{"compound": "K2Sc2NpS6", "space_group": "C2/m", "method": "r2SCAN+rVV10", "effective mass of electrons [m_e]": 4.40}